formula & case & functional & remark & result \\
\hline
fluorinated silica glass (SiOF) at 7 at.% F (simulated as Si$_{36}$F$_{8}$O$_{68}$) & reaction Si-F + H2 → Si-H + HF of one molecule with one Si-F bond, attack at Si bearing 1 F and 3 O, leaving F attached to 1 Si, one 1.59 Å bond chosen as representative & r2SCAN+rVV10 & not checked against measurements; the glass is a bond-switching model & energy of the molecular precursor state relative to the gas-phase molecule plus the empty glass -0.10 eV \\
a-InGaZnO$_{4}$ at a low density of 5.53 g/cm³ & O atom (bonded to 2 In and 1 Ga; to 1 In, 1 Ga and 1 Zn without the defect; 2.53 Å from the defect) at an O vacancy holding one H (charge +1; as H on metal; the missing O was bonded to 2 In and 1 Zn; nearest metals In at 1.9 Å, In at 2.0 Å, In at 3.2 Å, Zn at 3.4 Å and In at 3.4 Å) & LAK on r2SCAN geometries & such values missed their lab check; a learned potential made the glass; includes a lasting rearrangement of the glass & ¹⁷O quadrupolar coupling constant C_Q 5.29 MHz \\
an extra Mg atom in organosilicate glass (SiCOH) with one methyl group to three Si & charge +2, mean over cells' lowest sites & DFT (r2SCAN) & this method missed its lab check; the glass is a bond-switching model & nearest-neighbor distance of Mg 2.09 Å \\
single selenium atom on a perfect, unsupported hexagonal SiO$_{2}$ double layer & - & transition-state theory on HSE06-D3(BJ) on r2SCAN+rVV10 geometries & not checked against measurements; the atom probably desorbs more easily than it passes; rough, by a factor of ten or more; no tunnelling & base-10 logarithm of the through-sheet barrier-crossing rate in s⁻¹ (from the landing position, 25 °C) -8.1; base-10 logarithm of the through-sheet barrier-crossing rate in s⁻¹ (from the landing position, 400 °C) 2.7 \\
the reaction MoF5(g) + 5/4 CH3OH(g) → Mo(s) + 5/4 CO(g) + 5 HF(g) & - & r2SCAN+rVV10//rev-vdW-DF2 & this method missed its lab check, putting depositions too far uphill & ΔE$_{rxn}$ (electronic) 3.09 eV; reaction free energy ΔG(T = 200 °C, p$_{i}$ = 1 bar for each gas) 0.43 eV; reaction free energy ΔG(T = 300 °C, p$_{i}$ = 1 bar for each gas) -0.08 eV; reaction free energy ΔG(T = 400 °C, p$_{i}$ = 1 bar for each gas) -0.59 eV \\
(101) face of alpha-cristobalite SiO$_{2}$ carrying 4.9 hydroxyls per square nanometre as single silanols & C atom (in C8H18MoN2; bonded to 3 H and C; one of 6 alike) of the adsorbed product of the step O-Mo(NtBu)2(NMe2)* + H → O-Mo(NtBu)2* + HNMe2 (earlier: Mo(NtBu)2(NMe2)2 binds at O-H and loses NMe2 as HNMe2), surface coverage 0.61 nm⁻² & PBEsol ΔSCF on r2SCAN+rVV10 geometries & not checked against measurements; the product may have lower forms & core-level C 1s binding-energy shift (relative to C bonded to 3 H and C in gaseous Mo(NtBu)2(NMe2)2) 0.15 eV \\
the gas-phase dissociative electron attachment e⁻ + Rh(SiH3)(CO)4 → Rh(SiH3)(CO)3⁻ + CO & - & r2SCAN-D4//ωB97X-D3(BJ) & not checked against measurements & thermochemical threshold E$_{th}$(0 K) -0.92 eV \\
barium-doped tetragonal Hf$_{0.5}$Zr$_{0.5}$O$_{2}$ (space group P42/nmc) with Ba on 3.12% of its cation sites and compensating vacancies on 1.56% of its O sites & in-plane lattice fixed to the polar phase's (111) plane at +3% biaxial strain, most stable orientation of this phase, one Zr$_{16}$Hf$_{15}$BaO$_{63}$ special quasirandom structure & DFT (PBEsol) & not checked against measurements; the tetragonal cell is distorted, and is tetragonal only on average & min(a$_{pc}$, b$_{pc}$, c$_{pc}$) 5.147 Å; intermediate edge length of the pseudocubic cell 5.173 Å; largest of the three pseudocubic cell lengths 5.204 Å \\
AlMe2Cl adsorbed on GaN(0001), with NH2 on three in four of the top Ga atoms and NH3 on the rest & coverage 0.95 per nm², intact & ωB97M-V//r2SCAN+rVV10 & not checked against measurements; the slab has an unscreened polarization field; counts from the monomer, though the vapour can be largely dimers & adsorption energy, negative when adsorption is favourable -1.38 eV \\
Br-passivated 2×1 Si(100) surface with each dimer atom capped by a single Br & one impact of a neutral 15 eV Ar atom, incident along the normal, aimed at a point 0.1 Å from the middle of the widest gap between the top atoms, on a line that passes 1.90 Å from Si 1.2 Å below the top and 0.15 Å from Si 2.5 Å below the top, slab at 0 K, depths below the host's highest atom, negative above it & r2SCAN molecular dynamics & the total energy wasn't well conserved; one trajectory, not a mean & kinetic energy (KE) of the bombarding particle after 49 fs 13.30 eV; kinetic energy (KE) of the bombarding particle after 57.1 fs 12.98 eV; kinetic energy (KE) of the bombarding particle after 76.8 fs 3.54 eV; kinetic energy (KE) of the bombarding particle after 121.8 fs 0.19 eV; kinetic energy (KE) of the bombarding particle after 289.8 fs 0.11 eV; kinetic energy (KE) of the bombarding particle after 493.5 fs 0.16 eV \\
Rh(EtCp)(chd) adsorbed on Rh(111) & chd: 1,3-cyclohexadiene & optB88-vdW//rev-vdW-DF2 & the same calculation in rev-vdW-DF2 missed its lab check on binding energies & ΔG$_{ads}$ (harmonic approximation, 200 °C, 10 Pa) -0.20 eV; ΔG$_{ads}$ (harmonic approximation, 300 °C, 10 Pa) 0.08 eV; ΔG$_{ads}$ (harmonic approximation, 400 °C, 10 Pa) 0.36 eV \\
splitting of OCCHCO* into co-products CHCO* and CO* on the (10-11) face of ruthenium & - & rev-vdW-DF2 & this method missed its lab check & activation energy (E$_{a}$) relative to the adsorbed reactant state 0.94 eV \\
F adatom layer on the Si/Ti-terminated TiSi$_{2}$(131) slab (Strukturbericht C54, bulk lattice parameters a < b < c) & in-plane cell area 1.11 nm² & r2SCAN+rVV10//rev-vdW-DF2 & not checked against measurements & ΔE$_{f}$ per adsorbate at 0.9 nm^-2 vs. F$_{2}$(g), mean -4.88 eV; ΔE$_{f}$ per adsorbate at 3.6 nm^-2 vs. F$_{2}$(g), mean -4.60 eV; ΔE$_{f}$ per adsorbate at 5.4 nm^-2 vs. F$_{2}$(g), mean -4.40 eV; ΔE$_{f}$ per adsorbate at 7.2 nm^-2 vs. F$_{2}$(g), mean -4.28 eV; ΔE$_{f}$ per adsorbate at 9.0 nm^-2 vs. F$_{2}$(g), mean -4.25 eV; ΔE$_{f}$ per adsorbate at 10.9 nm^-2 vs. F$_{2}$(g), mean -4.22 eV \\
P on S's site in free-standing monolayer 1T-SnS2 & - & rev-vdW-DF2 & one charge is never the lowest in HSE06 (negative U); such values missed their lab check & (+/0) level relative to the valence band maximum 0.90 eV; donor ionization energy (+/0) 0.58 eV; ε(+1/0) − E$_{vac}$ -6.04 eV; acceptor ionization energy (0/-) 0.76 eV; (0/-) level's depth below the conduction band minimum 0.73 eV; ε(0/-1) − E$_{vac}$ -6.19 eV \\
non-crystalline In–Ga–Zn oxide with [In]:[Ga]:[Zn] = 2:2:1 & In atom (bonded to 6 O; 3.36 Å from the defect) at interstitial H (charge +1; as a hydroxyl; nearest metals Ga at 2.4 Å, In at 2.5 Å, Zn at 2.8 Å, Ga at 2.9 Å and In at 3.4 Å) & DFT (r2SCAN) & not checked against measurements; a learned potential made the glass; without the cell's charged background, about 0.2 eV higher per unit of positive charge; with the core hole its sign may differ & initial-state In 1s core-level binding energy shift relative to the In average in the defect-free film -0.36 eV; In 1s BE shift (initial state only, same atom, defective minus pristine) -0.07 eV \\
non-crystalline In–Ga–Zn oxide with [In]:[Ga]:[Zn] = 2:1:2 & In atom (with a share of the trapped electrons; neighbours O at 2.04, 2.18 and 2.19 Å; nearest metal Zn at 2.56 Å; 1.87 Å from the defect) at an O vacancy (charge 0; the missing O was bonded to 2 In and 2 Zn; nearest metals Zn at 1.8 Å, In at 1.9 Å, Zn at 2.2 Å, In at 2.5 Å and In at 2.9 Å) & DFT (r2SCAN) & such values missed their lab check, which had only other elements; a learned potential made the glass; it may ionize in a larger cell & ¹¹⁵In NMR quadrupolar coupling parameter C_Q -307 MHz; EFG asymmetry parameter η 0.49 \\
initially bare Ir(100), after adsorbing 0.9 H per nm² & reaction H(g) → H(surface), 1.18 nm² cell & r2SCAN+rVV10 & this method missed its lab check & cumulative average reaction energy up to this coverage, starting from zero -3.12 eV \\
H$_{3}$PO$_{4}$-promoted Si–N hydrolysis of the silicon nitride model cluster Si(NHSiH$_{3}$)(NH$_{2}$)$_{2}$-NHSiH$_{3}$ in water & associative pathway, 3 additional explicit waters, etchant concentration 1 mol/L & LC-ωPBE-D3(BJ)/SMD//B3LYP-D4 & this method missed its lab check & ΔG of the reactant complex vs. separated reactants (25 °C) -20.3 kJ mol⁻¹; Gibbs energy of activation Δ‡G for TS1 measured from the isolated reactants (formation of the Si-O bond, 25 °C) 14.6 kJ mol⁻¹; Gibbs energy change from the separated reactants to the first intermediate (adduct) at 25 °C -5.2 kJ mol⁻¹; ΔG of TS2 vs. separated reactants (H transfer, 25 °C) -1.2 kJ mol⁻¹; Gibbs energy ΔG of the 2nd intermediate (addition complex) relative to the infinitely separated reactants at 25 °C -0.2 kJ mol⁻¹; Gibbs energy ΔG at 25 °C of the third intermediate (an adduct) referenced to infinitely separated reactants -58.8 kJ mol⁻¹ \\
Pd substituting for Mo in free-standing monolayer 2H-MoTe$_{2}$ & - & hybrid DFT (HSE06) & such values missed their lab check & acceptor ionization energy (0/-) 1.02 eV; (0/-) level's depth below the conduction band minimum 0.55 eV; ε(0/-1) − E$_{vac}$ -4.20 eV \\
clean (0001) surface of β-Si$_{3}$N$_{4}$ & adsorbed product of the step HfCl3* → HfCl2* + Cl* (earlier: HfCl4 dissociates at its bond to Cl), surface coverage 0.67 nm⁻² & r2SCAN on r2SCAN+rVV10 geometries & the surface is metastable, as it has a lower form; the product may have lower forms & ΔVL on adsorption with respect to the adsorbate-free substrate 0.73 eV \\
non-crystalline In–Ga–Zn oxide with [In]:[Ga]:[Zn] = 1:4:1 & In atom (with a share of the trapped electrons; neighbours O at 2.13, 2.17, 2.20 and 2.63 Å; nearest metal In at 2.92 Å; 4.36 Å from the defect) at interstitial H (charge -1; as a hydroxyl; nearest metals Ga at 2.4 Å, Zn at 2.6 Å, In at 2.8 Å, In at 2.9 Å and Ga at 3.2 Å) & HSE06 ΔSCF on r2SCAN geometries & not checked against measurements; a learned potential made the glass; metals trap two of the electrons, and in HSE06 such forms are almost never as stable as charge +1; without the cell's charged background, about 0.2 eV higher per unit of positive charge & core-electron binding energy shift ΔCEBE of In 3d from the In mean in the defect-free film -0.77 eV \\
clean Ru(0001) compared with amorphous SiO$_{2}$ with an OH density of 4.1 nm⁻² & initial uptake of tricarbonyl(trimethylenemethane)ruthenium after the inhibitor 3-hexyne (100 Pa; a layer with a one-molecule gap in each cell wherever it stays), partial pressure of the precursor: 10 Pa & transition-state theory on rev-vdW-DF2//r2SCAN+rVV10 (no better than guessing on published processes) & this method missed its lab check on sticking probabilities; first steps on ideal surfaces, not a film's selectivity; one patch of a glass that a learned potential made; the reference surface relaxed to a lower form; the slab has a lower form; this approach missed its lab check on selectivity; uptake on Ru(0001) is rough & decadic logarithm of the uptake rate ratio r(Ru(0001))/r(SiO$_{2}$) at 150 °C -6.9 \\
Al atom adsorbed on Al-terminated D022-Al$_{3}$Nb(101) & ideal surface with the energetically preferred termination & RPBE & the same calculation in r2SCAN missed its lab check on pure metals' adatoms; this ideal face wouldn't be stable in equilibrium & migration energy along [010] 0.49 eV; Q$_{∥}$ (E$_{f}$ + E$_{m}$) for diffusion parallel to [010], stoichiometric crystal at 300 °C 0.81 eV; migration energy perpendicular to [010] 0.56 eV; activation energy Q for diffusion transverse to [010], formation plus migration, at exact stoichiometry and 300 °C 0.88 eV \\
gas-phase reaction Mo(C6H6)(CO)3 → Mo(CO)3 + C6H6 & - & optB88-vdW//PBE0-D3(BJ) & not checked against measurements & molar enthalpy of reaction at 298 K 236.3 kJ mol⁻¹ \\